Simulation summary

Within PBEsol on r2SCAN geometries, gold interstitial migration in TiB2 (P6/mmm) (remark: not checked against measurements) is found to have a migration barrier (within the (001) plane) of 2.89 eV, a upper bound on the migration barrier (in all three dimensions) of 3.36 eV, an energy of the true interstitial above the lowest form, where it takes a host atom's site of 2.45 eV and a migration barrier as a true interstitial, never resting on a host atom's site of 0.44 eV. Within HSE, the vacancy–phosphorus complex (VC–PSi) in 4H-SiC (on the quasi-cubic site of C and the quasi-cubic site of Si, net spin 0 μB at charge +1 and 1 μB at charge 0, in a metastable form at charge +1) (remark: such values missed their lab check) is found to have an emission width at 0 K (hole capture at charge 0) of 0.37 eV. Within harmonic transition-state theory on RPBE//rev-vdW-DF2, the reaction SiHCH3* → CH3* + SiH* on Ni/Si-terminated NiSi(010) (axes b < a < c) is found to have a log10 of the forward rate constant in s⁻¹ (200 °C) of 1.5, a log10 of the forward rate constant in s⁻¹ (300 °C) of 3.4, a log10 of the forward rate constant in s⁻¹ (400 °C) of 4.7 and a log10 of the backward rate constant in s⁻¹ (300 °C, per site at unit coverages) of 3.9. An osmium-on-nickel substitution (OsNi) in NiSi2 (Fm-3m) (rich limits set by the pure elements or spontaneous vacancies, ignoring other compounds) was studied in optB86b-vdW on r2SCAN geometries (remark: not checked against measurements), where its solution energy (Ni-rich, Os from bulk Os) equals -0.02 eV and its solution energy (Si-rich, Os from bulk Os) equals -1.00 eV. An ordered monolayer of the amine C8H19N (R-NH2 → RNH2*, R = octyl) on bare Ni(111) substrate (5.5 molecules per nm², 2 per cell) was studied in r2SCAN+rVV10 on rev-vdW-DF2 geometries (remark: not checked against measurements; not every molecule is bonded to the surface), where its reaction energy per molecule (from the uncoated surface and the gas, negative if favourable) equals -1.44 eV. F occupying the oxygen site in underdense a-InGaZnO4 (ρ = 5.24 g cm⁻³) (at an O site originally bonded to Zn at 2.02 Å, Zn at 2.04 Å, In at 2.22 Å, In at 2.23 Å) was studied in DD-PBE0 (remark: a learned potential made the glass; not checked against measurements; one site in one model), where its Fermi level, counted upwards from the conduction band minimum, at which the ion takes two electrons and parts into a neutral O vacancy and a distant ion (charge +1) equals 0.16 eV. Within DD-PBE0 on HSE06 geometries, the hydrogen–gallium complex (H_i–Ga_As) in cubic GaAs (charge 0, spin 1/2, about Cs symmetry) is found to have a net spin on all the As atoms of 0.42 electrons, a net spin on all the Ga atoms of 0.54 electrons and a net spin on all the H atoms of 0.04 electrons. BAs (F-43m) with a substitutional oxygen concentration of 1.1×10²¹ cm⁻³ (3.12% of the arsenic sublattice) (periodic array of neutral dopants, at the undoped r2SCAN lattice, site symmetry mm2, no spin-orbit coupling) was studied in r²SCAN (remark: not checked against measurements; another form is close in energy, and other methods may prefer it), where its calculated mean energy of the lowest majority-spin impurity band in the gap (above the valence band edge) equals 0.21 eV, its calculated bottom of the lowest majority-spin impurity band in the gap (above the valence band edge) equals 0.05 eV, its calculated top of the lowest majority-spin impurity band in the gap (above the valence band edge) equals 0.34 eV, its filling of the lowest majority-spin impurity band in the gap equals 100 %, its share on O of the lowest majority-spin impurity band in the gap equals 6 % and its share on O's neighbors of the lowest majority-spin impurity band in the gap equals 44 %. Within HSE, S on N's site next to a vacancy of Ga in wurtzite GaN (P63mc) (charge 0, spin 1, about C1 symmetry, nucleus: Ga with 4 N at 1.92 to 1.95 Å, 1.94 Å from the atom with the most spin) is found to have a quadrupole coupling eQVzz/h of ⁶⁹Ga of 12.6 MHz, a field-gradient asymmetry η of 0.69, a net spin on the atom (in its Voronoi cell) of -0.003 electrons, a net s spin on the atom (in its PAW sphere) of -0.005 electrons, a net p spin on the atom (in its PAW sphere) of -0.011 electrons and a net d spin on the atom (in its PAW sphere) of 0.010 electrons. Within r²SCAN, Ge impurity at the Sigma 11 (113) symmetric tilt boundary about [1-10] in fcc Rh (substituting on the most open Rh site, one solute atom per 0.84 nm²) (remark: this method missed its lab check) is found to have a segregation energy from a substitutional site in bulk Rh (negative if bound) of -0.03 eV. The vacancy–lanthanum complex (VO–LaHf) in HfZrO4 (Pc) (an ordered alloy, in its lowest form at each charge) was studied in r²SCAN (remark: not checked against measurements), where its lowest principal value of the elastic dipole (positive if it expands the crystal) (charge +1, Fermi level at the valence band top) equals 8.1 eV, its middle principal value of the elastic dipole (positive if it expands the crystal) (charge +1, Fermi level at the valence band top) equals 13.0 eV and its highest principal value of the elastic dipole (positive if it expands the crystal) (charge +1, Fermi level at the valence band top) equals 14.2 eV. Within r²SCAN, O lattice diffusion in face-centred cubic Ag (remark: this method missed its lab check) is found to have a migration barrier of the interstitial O of 0.47 eV. A Ga atom (neighbours O at 1.79, 1.83, 1.89 and 1.89 Å; nearest metal Ga at 3.00 Å; 4.53 Å from the defect) at an O vacancy with one H 2.2 Å away (charge 0; as H on metal; the missing O was bonded to 2 Ga and 1 Zn; the metals nearest to the vacant site are Ga at 1.8 Å, Ga at 2.0 Å, Zn at 2.4 Å, Ga at 3.1 Å and Ga at 3.1 Å) in amorphous gallium-zinc oxide (5:1 Ga:Zn) was studied in LAK on r2SCAN geometries (remark: not checked against measurements; a learned potential made the glass; the isotropic part lacks core polarization; this form is never the stable one in HSE06), where its isotropic ⁶⁹Ga hyperfine coupling equals 53.5 MHz, its principal ⁶⁹Ga hyperfine value (smallest in size) equals 49.6 MHz, its principal ⁶⁹Ga hyperfine value (middle in size) equals 50.3 MHz and its principal ⁶⁹Ga hyperfine value (largest in size) equals 60.7 MHz. the gas-phase protolysis RuCp2 + CH3C(O)OH → Ru(CH3C(O)O)Cp + CpH was studied in ωB97X-D3(BJ), where its activation entropy at 298 K and 1 bar (from separated reactants, singlet path) equals -145.6 J/(mol K) and its zero-point contribution to the activation enthalpy (from separated reactants, singlet path) equals -5.3 kJ/mol. the second reaction intermediate of Si-O bond breaking in the wet etching of SiO2 by aqueous H2PO4⁻ (cluster model Si(OSiH3)2(OH)-OH) (3 further explicit waters, etchant at 1 mol/L, associative path; at this point: adduct) was studied in ωB97M-V/SMD//B3LYP-D4, where its Si-O Wiberg bond order (bond to the leaving group) equals 0.35, its intrinsic atomic orbital charge on the central Si equals 1.87 e and its intrinsic atomic orbital charge on the leaving O equals -0.73 e. The vacancy–yttrium complex (VO–YLa) in A-type La2O3 (charge -1, spin 1/2, on the O site with 6 La at a mean 2.73 Å, about C1 symmetry, nucleus: La with 7 O at 2.36 to 2.84 Å, with the most spin) was studied in HSE (remark: this charge is never the stable one; the defect's images may have set the spin's place; the isotropic part lacks core polarization), where its isotropic ¹³⁹La hyperfine coupling a equals -8.53 MHz and its axial ¹³⁹La hyperfine coupling b (A∥ = a + 2b) equals 4.64 MHz. Within r²SCAN, dissolved Ni in Ti (P6_3/mmc) (remark: this method missed its lab check on differences between solutes; this route is in doubt) is found to have an equilibrium activation energy of diffusion by vacancies, from its most stable site of 3.08 eV. An osmium-on-indium substitution (OsIn) in bixbyite In2O3 (Ia-3) (charge +1, spin 1, on the In site with 6 O at a mean 2.18 Å, about Ci symmetry, nucleus: In with 6 O at 2.12 to 2.22 Å, 3.83 Å from the atom with the most spin, mean of 4 alike) was studied in PBEsol on HSE06 geometries, where its quadrupole coupling eQVzz/h of ¹¹⁵In equals -121 MHz and its net spin on the atom (in its Voronoi cell) equals 0.003 electrons. Within HSE06 + transition-state theory with r2SCAN prefactors, F_i defect in amorphous In-Zn oxide, cation ratio In:Zn = 1:2 (mean over sites) (remark: a learned potential made the glass; not checked against measurements; a lower hop is often missed; one hop doesn't show how mobile it is) is found to have a log10 of the lowest-barrier hop's rate per second (charge -1, F moves to another place, at 100 °C) of -0.3, a log10 of the lowest-barrier hop's rate per second (charge -1, F moves to another place, at 250 °C) of 3.5 and a log10 of the lowest-barrier hop's rate per second (charge -1, F moves to another place, at 400 °C) of 5.6. Within HSE06 ΔSCF on r2SCAN+rVV10 geometries, a Cl atom (bonded to Zr, and to Hf of the surface; one of 2 alike) of intact adsorbed ZrCl4 on pristine (001) facet of m-HfO2 (coverage 0.95 per nm²) (remark: not checked against measurements; the surface is metastable, as it has a lower form; partly dissociated, with a bond stretched by over 18%; a bond of the surface opens) is found to have a core-level Cl 2p3/2 binding-energy shift (relative to Cl bonded to Zr in gaseous ZrCl4) of -1.86 eV. Within RPBE//rev-vdW-DF2, the reaction Ni(CH2CHCH2)(Cp)* → Ni(cyclo[CCHCHCHCH])(CH2CHCH2)* + H* on Al/Ni-terminated NiAl(110) precovered with 12.8 Al per nm² (0.94 nm² cell) (remark: the surface itself rearranges; a lower path, on which other bonds change too, may exist; it binds differently on the clean surface) is found to have an energy of the transition state less that on the clean surface, both relative to the gas of 0.07 eV. Within GGA-PBEsol, the band of the antisymmetric C-H stretch of CH3 bonded to Ga (4 modes per cell) at the reacting site after the step Ga(CH3)3(g) → Ga(CH3)2* + CH3* (at two bonded surface atoms (bare Si and bare Si)) on Si(110) covered with hydrogen except at the reacting site (1.3 nm² cell) (remark: not checked against measurements; the product may have lower forms) is found to have an infrared intensity (per cell, field normal to the surface) of 6.3 km/mol. Within rev-vdW-DF2, Pd ad-cluster of 6 atoms on a freestanding MoS2 sheet one layer thick, lacking one in 16 of its top S atoms (unreacted with the surface) (remark: the same calculation in r2SCAN+rVV10 missed its lab check; the flat form isn't level) is found to have an energy of the heaped or upright form less the flat-lying form of -0.81 eV. H loss from CH4* to give CH3* and H* on the Si-terminated (10-12) facet of NbSi2 already carrying 15.6 Si adatoms per nm² (1.53 nm² cell) was studied in RPBE//rev-vdW-DF2 (remark: the layer has a lower arrangement that the search missed; the layer is metastable), where its energy of the transition state relative to the gas-phase reactant equals 2.10 eV and its energy of the transition state less that on the clean surface, both relative to the gas equals 0.67 eV.